Simulation summary

We ran r2SCAN+rVV10 and r2SCAN on GeInLaS₄ (P2₁, No. 4) (remark: signs depend on the cell's orientation) and found that its piezoelectric stress coefficient e14 is -0.03 C m⁻², its piezoelectric stress coefficient e16 is 0.21 C m⁻², its piezoelectric stress coefficient e21 is -0.04 C m⁻², its piezoelectric stress coefficient e22 is -0.10 C m⁻², its piezoelectric stress coefficient e23 is 0.26 C m⁻² and its piezoelectric stress coefficient e25 is -0.03 C m⁻².

We ran r2SCAN and HSE06 on ZnMnAl4Se8 (C2) (remark: signs depend on the cell's orientation) and found that its piezoelectric stress coefficient e14 is 0.00 C m⁻², its piezoelectric stress coefficient e16 is -0.09 C m⁻², its piezoelectric stress coefficient e21 is -0.11 C m⁻², its piezoelectric stress coefficient e22 is 0.00 C m⁻², its piezoelectric stress coefficient e23 is 0.11 C m⁻² and its piezoelectric stress coefficient e25 is -0.01 C m⁻².

We ran DFT-r2SCAN on rubidium hydrogen selenate (RbHSeO₄) (P1, No. 1) (remark: signs depend on the cell's orientation) and found that its piezoelectric stress coefficient e21 is 0.05 C m⁻², its piezoelectric stress coefficient e22 is 0.11 C m⁻², its piezoelectric stress coefficient e23 is 0.00 C m⁻², its piezoelectric stress coefficient e24 is 0.00 C m⁻², its piezoelectric stress coefficient e25 is -0.10 C m⁻² and its piezoelectric stress coefficient e26 is 0.00 C m⁻².

We ran DFT-r2SCAN on Sr4Zr4O11 (P1) (remark: signs depend on the cell's orientation) and found that its piezoelectric stress coefficient e31 is -0.26 C m⁻², its piezoelectric stress coefficient e32 is 0.13 C m⁻², its piezoelectric stress coefficient e33 is -1.70 C m⁻², its piezoelectric stress coefficient e34 is -0.06 C m⁻², its piezoelectric stress coefficient e35 is 0.00 C m⁻² and its piezoelectric stress coefficient e36 is -0.15 C m⁻².

When Bi14Mo5O36 (C2) is calculated with DFT-r2SCAN (remark: signs depend on the cell's orientation), the piezoelectric stress coefficient e14 is 0.32 C m⁻², the piezoelectric stress coefficient e16 is 0.19 C m⁻², the piezoelectric stress coefficient e21 is 0.68 C m⁻², the piezoelectric stress coefficient e22 is 0.93 C m⁻², the piezoelectric stress coefficient e23 is 0.35 C m⁻² and the piezoelectric stress coefficient e25 is -0.04 C m⁻².

We ran DFT-r2SCAN on STeZn₂ (Cm, No. 8) (remark: signs depend on the cell's orientation) and found that its piezoelectric stress coefficient e31 is 0.02 C m⁻², its piezoelectric stress coefficient e32 is 0.07 C m⁻², its piezoelectric stress coefficient e33 is 0.02 C m⁻² and its piezoelectric stress coefficient e35 is 0.02 C m⁻².

When CuO₆WZn₂ (P1, No. 1) is calculated with r2SCAN and HSE06 (remark: signs depend on the cell's orientation), the piezoelectric stress coefficient e21 is 0.39 C m⁻², the piezoelectric stress coefficient e22 is 1.13 C m⁻², the piezoelectric stress coefficient e23 is 1.34 C m⁻², the piezoelectric stress coefficient e24 is 0.96 C m⁻², the piezoelectric stress coefficient e25 is -0.20 C m⁻² and the piezoelectric stress coefficient e26 is -0.22 C m⁻².

When GeMg₂N₄Si (Pmn2₁, No. 31) is calculated with DFT-r2SCAN (remark: signs depend on the cell's orientation), the piezoelectric stress coefficient e15 is 0.45 C m⁻², the piezoelectric stress coefficient e24 is 0.29 C m⁻², the piezoelectric stress coefficient e31 is 0.48 C m⁻², the piezoelectric stress coefficient e32 is 0.74 C m⁻² and the piezoelectric stress coefficient e33 is -1.30 C m⁻².

We ran r2SCAN+U and HSE06 on F₈Mn₂Zr (I4̄, No. 82) (remark: signs depend on the cell's orientation) and found that its piezoelectric stress coefficient e14 is -0.09 C m⁻², its piezoelectric stress coefficient e15 is 0.05 C m⁻², its piezoelectric stress coefficient e31 is 0.00 C m⁻² and its piezoelectric stress coefficient e36 is 0.80 C m⁻².

We ran DFT-r2SCAN on niocalite Ca₇FNbO₁₇Si₄ (remark: signs depend on the cell's orientation) and found that its piezoelectric stress coefficient e31 is 0.11 C m⁻², its piezoelectric stress coefficient e32 is -0.08 C m⁻², its piezoelectric stress coefficient e33 is 0.29 C m⁻² and its piezoelectric stress coefficient e35 is 0.00 C m⁻².

We ran DFT-r2SCAN on N₂OSrW (P1, No. 1) (remark: signs depend on the cell's orientation) and found that its piezoelectric stress coefficient e31 is -2.08 C m⁻², its piezoelectric stress coefficient e32 is -1.58 C m⁻², its piezoelectric stress coefficient e33 is -3.89 C m⁻², its piezoelectric stress coefficient e34 is 0.27 C m⁻², its piezoelectric stress coefficient e35 is -0.04 C m⁻² and its piezoelectric stress coefficient e36 is -0.05 C m⁻².

When Ba₂O₈Si₂V (P4bm, No. 100) is calculated with r2SCAN+U and HSE06 (remark: signs depend on the cell's orientation), the piezoelectric stress coefficient e15 is 0.71 C m⁻², the piezoelectric stress coefficient e31 is 0.15 C m⁻² and the piezoelectric stress coefficient e33 is 0.71 C m⁻².

When ZnIn2Te3Se (P1) is calculated with r2SCAN+rVV10 and r2SCAN (remark: signs depend on the cell's orientation), the piezoelectric stress coefficient e11 is -0.02 C m⁻², the piezoelectric stress coefficient e12 is 0.00 C m⁻², the piezoelectric stress coefficient e13 is -0.01 C m⁻², the piezoelectric stress coefficient e14 is -0.12 C m⁻², the piezoelectric stress coefficient e15 is -0.02 C m⁻² and the piezoelectric stress coefficient e16 is -0.01 C m⁻².

We ran PBEsol+U on CuV5O12 (C2) (remark: signs depend on the cell's orientation) and found that its piezoelectric stress coefficient e34 is -0.30 C m⁻² and its piezoelectric stress coefficient e36 is 0.07 C m⁻².

When Ga₂InN₃ (Cc, No. 9) is calculated with DFT-r2SCAN (remark: signs depend on the cell's orientation), the piezoelectric stress coefficient e31 is 0.26 C m⁻², the piezoelectric stress coefficient e32 is 0.27 C m⁻², the piezoelectric stress coefficient e33 is -0.57 C m⁻² and the piezoelectric stress coefficient e35 is -0.03 C m⁻².

We ran DFT-r2SCAN on GaHf₂Pd₂Sb (I4̄2d, No. 122) (remark: signs depend on the cell's orientation) and found that its piezoelectric stress coefficient e14 is -0.34 C m⁻² and its piezoelectric stress coefficient e36 is -0.29 C m⁻².